Relaxed structures from a DFT study of Ca on Y's site next to Si on Y's site in Y2O3 (Ia-3); on the Y site with 6 O at a mean 2.28 Å and the Y site with 6 O at a mean 2.28 Å

They can include metastable forms, forms that only their symmetry keeps from distorting, and reference structures, such as a clean host or a free molecule. Many lattices were held, and may come from another functional. Learned potentials proposed many of the starting structures, and made any amorphous part.

A supercell with the defect (1 Ca, 96 O, 1 Si and 62 Y atoms, charge -1, net moment 1 μB), relaxed in HSE06:
160
Lattice="0 -10.6089 -10.6089 -10.6089 10.6089 0 10.6089 0 -10.6089" pbc="T T T"
O 6.786 -6.696 -20.147
O 9.551 -9.119 -19.847
O 1.379 -1.049 -19.719
Y -2.299 0.01 -18.563
Y 7.614 -5.307 -18.546
Y 5.31 -2.652 -18.231
Y 0.001 2.654 -18.229
O 9.235 -6.359 -17.405
O 3.937 -4.233 -17.402
O 1.387 1.038 -17.397
O 1.034 -3.82 -17.298
O -1.047 -1.486 -17.285
O 6.352 -6.783 -17.22
O 6.796 -3.896 -17.046
O 3.807 -1.363 -16.973
O -1.443 1.407 -17.005
Y 7.923 -7.695 -15.885
Y 2.644 -2.983 -15.929
Y -2.654 -2.305 -15.911
Y -5.213 0.049 -15.888
Y -0.011 0.013 -15.912
Y 2.651 2.3 -15.919
Y -0.003 5.294 -15.916
Y 5.301 -5.275 -15.835
O 3.568 -6.394 -15.068
O -3.487 1.08 -15.101
O -1.499 -3.932 -14.873
O 9.209 -3.912 -14.891
O 1.484 -1.36 -14.869
O 4.19 -3.727 -14.523
O -4.282 -1.529 -14.526
O 6.328 -1.428 -14.53
O 1.025 1.51 -14.531
O -1.148 3.825 -14.521
O 1.345 -4.237 -14.42
O -1.366 -1.079 -14.409
O 3.914 1.049 -14.426
O 4.352 -9.022 -14.14
O 6.335 -6.965 -14.067
Y 0 -2.654 -13.602
Y -2.298 -5.31 -13.261
Y 2.967 -5.283 -13.332
Y -2.972 -0.023 -13.318
Y 2.307 -0.004 -13.259
Y 7.604 0.005 -13.267
Y -2.368 5.36 -13.293
Si -5.298 2.622 -13.243
Y 5.354 -2.695 -12.952
Y 0.023 -7.978 -12.916
Y -5.309 -2.667 -12.907
Y -0.027 2.668 -12.914
O 4.386 -7.024 -12.203
O -4.393 1.646 -12.192
O 1.418 -6.348 -12.101
O -3.917 -4.267 -12.092
O -6.651 -1.09 -12.093
O 3.928 -1.06 -12.097
O -1.418 1.051 -12.097
O 1.373 4.251 -12.108
O 6.694 -4.285 -12.025
O -1.043 -3.817 -11.988
O 1.05 -1.493 -11.981
O 6.339 1.489 -11.982
O 4.257 3.799 -11.983
O -1.085 6.773 -12.024
O 6.804 -1.385 -11.651
O 1.473 1.381 -11.654
O 1.423 -9.192 -11.571
O -1.48 -6.684 -11.648
O 3.836 -3.986 -11.648
O -3.805 -1.344 -11.65
O -1.493 3.928 -11.644
Y 2.63 -7.64 -10.636
Y 0.007 -5.303 -10.61
Y -2.654 -2.997 -10.607
Y -7.969 -2.305 -10.632
Y 2.672 -2.316 -10.611
Y -5.352 -0.024 -10.641
Y 0.002 -0.005 -10.601
Y 5.303 -0.009 -10.607
Y -2.639 2.323 -10.63
Y 7.958 2.303 -10.606
Y 2.648 2.994 -10.601
Y -5.269 5.307 -10.607
Y -0.006 5.307 -10.626
Y 5.306 5.297 -10.602
Y -2.648 7.608 -10.602
O 1.496 -3.925 -9.567
O -1.483 -1.381 -9.56
O -6.794 1.38 -9.583
O -3.807 3.914 -9.568
O 1.486 6.682 -9.563
O 3.816 1.382 -9.534
O -1.502 9.223 -9.544
O -4.266 -3.812 -9.257
O 1.062 -6.797 -9.245
O -6.343 -1.466 -9.248
O 4.263 -1.496 -9.218
O -3.926 1.046 -9.202
O -1.058 1.501 -9.248
O 1.043 3.818 -9.243
O -6.678 4.241 -9.188
O -4.279 6.772 -9.224
O -1.378 -4.26 -9.122
O 1.39 -1.045 -9.116
O 6.676 1.047 -9.104
O 3.927 4.252 -9.106
O -1.385 6.347 -9.125
Y -0.002 -2.65 -8.289
Y -5.302 2.64 -8.33
Y 5.305 2.658 -8.272
Y 0.001 7.958 -8.307
Y 2.313 -5.309 -7.97
Y -7.613 0.001 -7.964
Y -2.999 5.3 -7.952
Y -2.306 -0.009 -7.946
Y 3.004 0.005 -7.916
Y 2.311 5.308 -7.949
Y 0.006 2.646 -7.61
Y -5.309 7.965 -7.592
O -3.933 -1.024 -6.796
O 1.392 1.058 -6.798
O -1.388 4.265 -6.793
O -6.677 6.339 -6.809
O -3.931 9.57 -6.79
O 1.053 -3.838 -6.695
O -1.05 -1.487 -6.682
O -6.35 1.504 -6.703
O -4.264 3.81 -6.698
O 4.271 1.493 -6.622
O -1.492 1.387 -6.358
O -9.104 3.916 -6.363
O 1.456 3.915 -6.392
O -3.809 6.685 -6.352
O 3.843 -1.367 -6.313
Y -2.688 -2.357 -5.258
Y -5.305 0.008 -5.313
Y 0.035 0.006 -5.285
Y 2.697 2.423 -5.261
Y -2.649 3.001 -5.307
Y -5.305 5.301 -5.305
Y 0.001 5.297 -5.307
Y -7.959 7.608 -5.296
O 1.472 -1.407 -4.318
O -3.822 1.4 -4.263
O -6.788 3.916 -4.265
O 1.118 1.552 -3.944
O -1.046 3.811 -3.924
O -6.343 6.775 -3.922
O -1.385 -1.036 -3.806
O -3.925 4.264 -3.815
O -9.205 6.325 -3.818
Y 0.031 -2.632 -3.017
Y -5.306 2.65 -3.002
Y -7.605 5.294 -2.654
Ca 2.334 0.029 -2.606
O -1.391 1.052 -1.5
O -9.593 9.08 -1.344
O -6.801 6.659 -1.037
Y -0.003 -0.012 -0.021
